CaPd5 (F-43m) was studied in GGA-PBEsol, where its formation enthalpy equals -0.29 eV atom⁻¹.

V3Al (P4/mmm) was studied in SOGGA, where its formation enthalpy equals -0.11 eV atom⁻¹.

Within HSE, ordered Ba0.5Sr0.25Ca0.25Se0.75S0.25 (P1) is found to have a formation enthalpy of -2.24 eV atom⁻¹.

AsS2 (R-3m) was studied in HSE06+D3(BJ), where its formation enthalpy equals -0.04 eV atom⁻¹.